When CdHg3STe3 (R3m) is calculated with WC, the calculated electronic band gap is 0.00 eV.

We ran DFT-r2SCAN on tetragonal Cu2MnSiSe4 (I-42m) (-0.8% (001) biaxial strain) and found that its calculated electronic band gap is 0.89 eV.